| formula | space group | functional | low-frequency dielectric constant | experiment |
|---|---|---|---|---|
| Li4Al3Ge3O12I sodalite | - | r2SCAN | 5.4 | - |
| LiBaF3 | Pm-3m | r2SCAN | 13.1 | static permittivity 11.71 (cubic) |
| CsTaO3 | R3m | r2SCAN | 14.2 | - |
| Li2Ca(O2)2 | Pnnm | r2SCAN | 8.5 | - |
| BaLa2O4 | Pnma, #62 | r2SCAN | 28.1 | - |
| InTiTaO6 | P4_2, #77 | r2SCAN | 44.0 | - |
| SnP2O7 | R-3 | r2SCAN+rVV10 | 6.0 | - |
| TlLaBrCl3 | Pmc2_1, #26 | r2SCAN+rVV10 | 14.5 | - |
| K2Pd(CN)4 (potassium tetracyanopalladate(II)) | C2/m, #12 | HSE06 | 4.5 | - |
| LaOI | P4/nmm | r2SCAN+D4 | 11.9 | - |
| LaCuTeSe | P21/m | r2SCAN | 17.8 | - |
| Zr3TiO8 | Fmm2 | r2SCAN | 38.8 | - |
| Na3Li4Mg3Cl13 | P6_3, #173 | r2SCAN | 5.1 | - |
| Rb2NaScF6 | Fm-3m, #225 | r2SCAN+rVV10 | 6.8 | - |
| LiBF4 | Cmcm | r2SCAN | 4.8 | - |
| RbGaAl2Te5 | Cm, #8 | r2SCAN+rVV10 | 10.1 | - |
| LiGeBr3 | R-3, #148 | r2SCAN+rVV10 | 16.3 | - |
| IrICl2 | C2/m, #12 | r2SCAN+rVV10 | 6.0 | - |
| elpasolite Rb2NaInF6 | - | r2SCAN | 7.4 | - |
| LiTbCr2O8 | P-4n2, #118 | r2SCAN | 8.1 | - |
| Rb2CdSiTe4 | I-42m, #121 | r2SCAN+rVV10 | 8.6 | - |
| BiSeBr (bismuth selenobromide) | Pnma, #62 | r2SCAN+rVV10 | 31.5 | - |
| PbBrCl3 | P2_1/c, #14 | r2SCAN+rVV10 | 23.6 | - |
| PO2 | Pnma, #62 | HSE06 | 6.0 | - |